According to r2SCAN, Co$_{3}$Ga$_{2}$B$_{3}$ (Cmcm) has a K$_{0}$ of 176 GPa.